First-principles data

hexagonal La2O3, Al_La defect, most stable configuration of each charge state
functional: HSE06 hybrid DFT
remark: the supercell may bias an open shell's anisotropy; not checked against measurements
P_min (q = +1, EF at VBM), lowest principal value of the elastic dipole tensor Pij (P > 0 for expansion): -10.5 eV
intermediate principal double-force moment of the defect (elastic dipole, positive = expansive), charge +1, Fermi level at the top of the valence band: -8.0 eV
highest principal component of the elastic dipole tensor, P_max (charge state +1, Fermi level at the valence band maximum, positive for expansion of the host): 2.7 eV

β-Si3N4, Au_i defect, in the lowest-lying minimum on its diffusion path
functional: DFT (PBEsol)
remark: not checked against measurements
P_min (q = +1, EF at VBM), lowest principal value of the elastic dipole tensor Pij (P > 0 for expansion): 4.3 eV
intermediate principal double-force moment of the defect (elastic dipole, positive = expansive), charge +1, Fermi level at the top of the valence band: 7.6 eV
highest principal component of the elastic dipole tensor, P_max (charge state +1, Fermi level at the valence band maximum, positive for expansion of the host): 7.6 eV

4H-SiC, H_i-H_i, most stable configuration of each charge state
functional: DD-r²SCAN
remark: not checked against measurements
lowest eigenvalue of the elastic dipole tensor in charge state 0 (positive for lattice expansion): 5.5 eV
middle principal value of the elastic dipole tensor Pij at q = 0 (positive = expands the crystal): 7.2 eV
largest eigenvalue of the defect force-dipole tensor at charge 0 (positive when the defect expands the lattice): 7.2 eV

hafnon (HfSiO4), H_i-V_Hf, most stable configuration of each charge state
functional: r2SCAN meta-GGA
remark: not checked against measurements
P_min (q = -3, EF at VBM), lowest principal value of the elastic dipole tensor Pij (P > 0 for expansion): 9.8 eV
intermediate principal double-force moment of the defect (elastic dipole, positive = expansive), charge -3, Fermi level at the top of the valence band: 11.7 eV
highest principal component of the elastic dipole tensor, P_max (charge state -3, Fermi level at the valence band maximum, positive for expansion of the host): 20.8 eV

baddeleyite-type HfO2, Fe_Hf defect, most stable configuration of each charge state
functional: r2SCAN meta-GGA
remark: the supercell may bias an open shell's anisotropy; not checked against measurements
P_min (q = -1, EF at VBM), lowest principal value of the elastic dipole tensor Pij (P > 0 for expansion): -6.3 eV
intermediate principal double-force moment of the defect (elastic dipole, positive = expansive), charge -1, Fermi level at the top of the valence band: -1.9 eV
highest principal component of the elastic dipole tensor, P_max (charge state -1, Fermi level at the valence band maximum, positive for expansion of the host): 0.4 eV

hexagonal GaN, Rh_Ga defect, most stable configuration of each charge state
functional: HSE06 hybrid DFT
remark: not checked against measurements
P_min (q = +1, EF at VBM), lowest principal value of the elastic dipole tensor Pij (P > 0 for expansion): -0.9 eV
intermediate principal double-force moment of the defect (elastic dipole, positive = expansive), charge +1, Fermi level at the top of the valence band: 2.9 eV
highest principal component of the elastic dipole tensor, P_max (charge state +1, Fermi level at the valence band maximum, positive for expansion of the host): 9.6 eV

MgO in Fm-3m, no. 225, H_i-N_O, most stable configuration of each charge state
functional: r2SCAN meta-GGA
remark: not checked against measurements
lowest eigenvalue of the elastic dipole tensor in charge state 0 (positive for lattice expansion): 2.1 eV
middle principal value of the elastic dipole tensor Pij at q = 0 (positive = expands the crystal): 7.2 eV
largest eigenvalue of the defect force-dipole tensor at charge 0 (positive when the defect expands the lattice): 7.2 eV

wurtzite AlN in P63mc, C on N's site next to Ti on Al's site, in its lowest form at each charge
functional: HSE06 hybrid DFT
remark: not checked against measurements
P_min (q = +1, EF at VBM), lowest principal value of the elastic dipole tensor Pij (P > 0 for expansion): 7.4 eV
intermediate principal double-force moment of the defect (elastic dipole, positive = expansive), charge +1, Fermi level at the top of the valence band: 7.7 eV
highest principal component of the elastic dipole tensor, P_max (charge state +1, Fermi level at the valence band maximum, positive for expansion of the host): 7.7 eV

diamond cubic Si, F_i-S_Si, most stable configuration of each charge state
functional: HSE06 hybrid DFT
P_min (q = +1, EF at VBM), lowest principal value of the elastic dipole tensor Pij (P > 0 for expansion): 0.2 eV
intermediate principal double-force moment of the defect (elastic dipole, positive = expansive), charge +1, Fermi level at the top of the valence band: 0.2 eV
highest principal component of the elastic dipole tensor, P_max (charge state +1, Fermi level at the valence band maximum, positive for expansion of the host): 20.3 eV

C11b MoSi2, Al_Si defect
functional: r2SCAN meta-GGA
remark: not checked against measurements
lowest eigenvalue of the elastic dipole tensor (positive for lattice expansion): 0.4 eV
intermediate eigenvalue of the elastic dipole tensor (positive for lattice expansion): 0.4 eV
elastic dipole tensor, max. principal value (> 0 for expansion): 8.0 eV

c-In2O3, Cu_i defect, in the lowest-lying minimum on its diffusion path
functional: r2SCAN meta-GGA
remark: not checked against measurements
P_min (q = +1, EF at VBM), lowest principal value of the elastic dipole tensor Pij (P > 0 for expansion): 7.6 eV
intermediate principal double-force moment of the defect (elastic dipole, positive = expansive), charge +1, Fermi level at the top of the valence band: 14.3 eV
highest principal component of the elastic dipole tensor, P_max (charge state +1, Fermi level at the valence band maximum, positive for expansion of the host): 14.9 eV

beta-Ga2O3 in C2/m, no. 12, Ga_i defect, most stable configuration of each charge state
functional: DD-r²SCAN
remark: not checked against measurements
P_min (q = +1, EF at VBM), lowest principal value of the elastic dipole tensor Pij (P > 0 for expansion): 20.9 eV
intermediate principal double-force moment of the defect (elastic dipole, positive = expansive), charge +1, Fermi level at the top of the valence band: 21.8 eV
highest principal component of the elastic dipole tensor, P_max (charge state +1, Fermi level at the valence band maximum, positive for expansion of the host): 25.8 eV

zinc-blende GaP in F-43m, no. 216, Cu_Ga defect, most stable configuration of each charge state
functional: r2SCAN meta-GGA
remark: not checked against measurements
lowest eigenvalue of the elastic dipole tensor in charge state 0 (positive for lattice expansion): -5.5 eV
middle principal value of the elastic dipole tensor Pij at q = 0 (positive = expands the crystal): -4.7 eV
largest eigenvalue of the defect force-dipole tensor at charge 0 (positive when the defect expands the lattice): 1.1 eV

InGaZnO4 in P2/m, no. 10, Zn_Ga-Ga_Zn, ordered cation sublattice, most stable configuration taken separately for each charge state
functional: DD-r²SCAN
remark: the supercell may bias an open shell's anisotropy; not checked against measurements
P_min (q = +1, EF at VBM), lowest principal value of the elastic dipole tensor Pij (P > 0 for expansion): 0.7 eV
intermediate principal double-force moment of the defect (elastic dipole, positive = expansive), charge +1, Fermi level at the top of the valence band: 2.1 eV
highest principal component of the elastic dipole tensor, P_max (charge state +1, Fermi level at the valence band maximum, positive for expansion of the host): 9.1 eV

monoclinic ZrO2, Re_Zr defect, most stable configuration of each charge state
functional: r2SCAN meta-GGA
remark: the supercell may bias an open shell's anisotropy; not checked against measurements
P_min (q = +1, EF at VBM), lowest principal value of the elastic dipole tensor Pij (P > 0 for expansion): -10.0 eV
intermediate principal double-force moment of the defect (elastic dipole, positive = expansive), charge +1, Fermi level at the top of the valence band: -7.5 eV
highest principal component of the elastic dipole tensor, P_max (charge state +1, Fermi level at the valence band maximum, positive for expansion of the host): -5.0 eV

HfZrO4 in Pc, no. 7, Ga_i defect, ordered alloy, lowest-energy configuration along the migration path
functional: HSE06 hybrid DFT
remark: a rival form or path lies close; not checked against measurements
P_min (q = +1, EF at VBM), lowest principal value of the elastic dipole tensor Pij (P > 0 for expansion): 15.6 eV
intermediate principal double-force moment of the defect (elastic dipole, positive = expansive), charge +1, Fermi level at the top of the valence band: 17.3 eV
highest principal component of the elastic dipole tensor, P_max (charge state +1, Fermi level at the valence band maximum, positive for expansion of the host): 21.1 eV

alpha-quartz SiO2 in P3221, no. 154, F_i defect, most stable configuration of each charge state
functional: DD-r²SCAN
remark: not checked against measurements
P_min (q = -1, EF at VBM), lowest principal value of the elastic dipole tensor Pij (P > 0 for expansion): -0.6 eV
intermediate principal double-force moment of the defect (elastic dipole, positive = expansive), charge -1, Fermi level at the top of the valence band: 7.0 eV
highest principal component of the elastic dipole tensor, P_max (charge state -1, Fermi level at the valence band maximum, positive for expansion of the host): 10.6 eV

C54 TiSi2 in Fddd, Mo on Ti's site
functional: RPBE
remark: not checked against measurements
lowest eigenvalue of the elastic dipole tensor (positive for lattice expansion): -3.1 eV
intermediate eigenvalue of the elastic dipole tensor (positive for lattice expansion): -2.6 eV
elastic dipole tensor, max. principal value (> 0 for expansion): -2.3 eV

rutile GeO2, Zn_Ge defect, most stable configuration of each charge state
functional: HSE06 hybrid DFT
remark: not checked against measurements
P_min (q = -2, EF at VBM), lowest principal value of the elastic dipole tensor Pij (P > 0 for expansion): 7.5 eV
intermediate principal double-force moment of the defect (elastic dipole, positive = expansive), charge -2, Fermi level at the top of the valence band: 14.4 eV
highest principal component of the elastic dipole tensor, P_max (charge state -2, Fermi level at the valence band maximum, positive for expansion of the host): 16.5 eV

C in Fd-3m, no. 227, O_C-O_C, most stable configuration of each charge state
functional: HSE06 hybrid DFT
P_min (q = +1, EF at VBM), lowest principal value of the elastic dipole tensor Pij (P > 0 for expansion): -5.6 eV
intermediate principal double-force moment of the defect (elastic dipole, positive = expansive), charge +1, Fermi level at the top of the valence band: 16.9 eV
highest principal component of the elastic dipole tensor, P_max (charge state +1, Fermi level at the valence band maximum, positive for expansion of the host): 25.4 eV

wurtzite ZnO in P63mc, no. 186, V_O-Cu_Zn, most stable configuration of each charge state
functional: HSE06 hybrid DFT
remark: not checked against measurements
P_min (q = +2, EF at VBM), lowest principal value of the elastic dipole tensor Pij (P > 0 for expansion): 8.0 eV
intermediate principal double-force moment of the defect (elastic dipole, positive = expansive), charge +2, Fermi level at the top of the valence band: 13.6 eV
highest principal component of the elastic dipole tensor, P_max (charge state +2, Fermi level at the valence band maximum, positive for expansion of the host): 15.2 eV

zinc-blende GaAs in F-43m, no. 216, Cl_i defect, in the lowest-lying minimum on its diffusion path
functional: r2SCAN meta-GGA
remark: a rival form or path lies close; this method missed its lab check
P_min (q = +1, EF at VBM), lowest principal value of the elastic dipole tensor Pij (P > 0 for expansion): 6.7 eV
intermediate principal double-force moment of the defect (elastic dipole, positive = expansive), charge +1, Fermi level at the top of the valence band: 7.0 eV
highest principal component of the elastic dipole tensor, P_max (charge state +1, Fermi level at the valence band maximum, positive for expansion of the host): 23.3 eV

diamond-cubic Ge, O_i-N_Ge, most stable configuration of each charge state
functional: r2SCAN meta-GGA
P_min (q = -1, EF at VBM), lowest principal value of the elastic dipole tensor Pij (P > 0 for expansion): -12.8 eV
intermediate principal double-force moment of the defect (elastic dipole, positive = expansive), charge -1, Fermi level at the top of the valence band: -4.2 eV
highest principal component of the elastic dipole tensor, P_max (charge state -1, Fermi level at the valence band maximum, positive for expansion of the host): 9.1 eV

theta-Al2O3, H_i defect, in the lowest-lying minimum on its diffusion path
functional: r2SCAN meta-GGA
remark: not checked against measurements
P_min (q = -1, EF at VBM), lowest principal value of the elastic dipole tensor Pij (P > 0 for expansion): 2.2 eV
intermediate principal double-force moment of the defect (elastic dipole, positive = expansive), charge -1, Fermi level at the top of the valence band: 6.8 eV
highest principal component of the elastic dipole tensor, P_max (charge state -1, Fermi level at the valence band maximum, positive for expansion of the host): 12.5 eV

face-centered cubic Ir, V_Ir-Mo_Ir, in the lowest-lying minimum on its diffusion path
functional: DFT (PBEsol)
remark: a rival form or path lies close; this method missed its lab check
lowest eigenvalue of the elastic dipole tensor (positive for lattice expansion): -10.9 eV
intermediate eigenvalue of the elastic dipole tensor (positive for lattice expansion): -10.9 eV
elastic dipole tensor, max. principal value (> 0 for expansion): -10.5 eV

zinc-blende SiGe, H_i-P_Si, ordered alloy, ground-state structure in each charge state
functional: r2SCAN meta-GGA
remark: not checked against measurements
lowest eigenvalue of the elastic dipole tensor in charge state 0 (positive for lattice expansion): 0.2 eV
middle principal value of the elastic dipole tensor Pij at q = 0 (positive = expands the crystal): 0.2 eV
largest eigenvalue of the defect force-dipole tensor at charge 0 (positive when the defect expands the lattice): 2.6 eV

Cu2O in Pn-3m, no. 224, V_Cu-V_Cu, most stable configuration of each charge state
functional: HSE06 hybrid DFT
remark: the supercell may bias an open shell's anisotropy; not checked against measurements
lowest eigenvalue of the elastic dipole tensor in charge state 0 (positive for lattice expansion): -10.9 eV
middle principal value of the elastic dipole tensor Pij at q = 0 (positive = expands the crystal): -9.3 eV
largest eigenvalue of the defect force-dipole tensor at charge 0 (positive when the defect expands the lattice): -8.7 eV